| crystal | symmetry | system | functional | remark | surface energy per unit area [J/m²] |
|---|---|---|---|---|---|
| Au₃Ga₈Tb₃ (100) surface | Immm, no. 71 | - | r2SCAN | - | 1.04 |
| Sn5Te7 | C2/m | (10-2) surface | r²SCAN+rVV10 | - | 0.32 |
| LaSb₃Se₆ (101) surface | P2₁/m, no. 11 | - | r2SCAN | - | 0.14 |
| PdTiZr (311) surface | Amm2, no. 38 | - | r²SCAN+rVV10 | - | 2.06 |
| C2H4O2SeS | Pc | (100) surface | r²SCAN+rVV10 | - | 0.20 |
| Pd4GeAs3 | Pm | (11-1) surface | r2SCAN | - | 0.76 |
| FeB-type hafnium monoboride (001) surface | Pnma, no. 62 | - | r2SCAN | - | 2.60 |
| bismuth oxytelluride (001) surface | I4/mmm, no. 139 | - | r²SCAN+rVV10 | may be polar | 1.17 |
| copper tetraborate (010) surface | Cmcm, no. 63 | - | r²SCAN+U+rVV10 | - | 0.93 |
| InSnZr (021) surface | Cmcm, no. 63 | - | r2SCAN | - | 1.16 |
| YSn2 | Cmcm | (151) surface | r2SCAN | perhaps lowered by a distortion | 0.87 |
| TlSe-type InGaSe2 | I4/mcm | (110) surface | RPBE | perhaps lowered by a distortion | 0.31 |
| MgNi₃Si₂ (0001) surface | P6₃/mmc, no. 194 | no spin | r2SCAN | - | 1.25 |
| Pd₇Ti₃ (10-1) surface | C2/m, no. 12 | - | r2SCAN | - | 2.04 |
| CdNTi₂ (10-10) surface | P6₃/mmc, no. 194 | - | r2SCAN | - | 1.76 |
| Hf₆PtSn₂ (11-21) surface | P-62m, no. 189 | - | r2SCAN | - | 1.76 |
| trinickel boride (120) surface | Pnma, no. 62 | no spin | r2SCAN | - | 2.73 |
| weberite-type NbO₇Sm₃ (110) surface | Cmcm, no. 63 | - | r2SCAN | - | 1.11 |
| NaCdBi | Pnma | (012) surface | r²SCAN+rVV10 | - | 0.49 |
| HgZn2Se3 | Cc | (101) surface | r²SCAN+rVV10 | - | 0.46 |
| H₃ISr₂ (10-10) surface | P-3m1, no. 164 | - | r²SCAN+rVV10 | - | 0.63 |
| beta-sodium trioxovanadate(V) | - | (100) face | r²SCAN+rVV10 | - | 0.41 |
| B₂Ti₃ (001) surface | P4/mbm, no. 127 | - | r2SCAN | - | 2.68 |
| CHfTi (201) surface | C2/m, no. 12 | - | r2SCAN | - | 2.07 |
| TiIr | P4/mmm | (212) surface | r2SCAN | - | 2.18 |
| Co₃Pb₅Si (110) surface | C2/m, no. 12 | - | r2SCAN | - | 0.64 |
| AgCu₂Y₂ (010) surface | Cmmm, no. 65 | - | r²SCAN+rVV10 | - | 1.27 |
| Ba₅O₁₄V₅ (01-11) surface | P-3m1, no. 164 | - | r2SCAN | may be polar | 0.91 |
| Y2Co3Si | R-3m | (10-17) surface | r2SCAN | - | 1.33 |
| Ag₂CuS₄Sb (111) surface | I-42m, no. 121 | - | r²SCAN+rVV10 | - | 0.47 |
| Ca₃NiSn₃ (20-1) surface | C2/m, no. 12 | no spin | r2SCAN | - | 0.53 |
| PbPd₅Si (112) surface | P4/mmm, no. 123 | - | r2SCAN | - | 1.35 |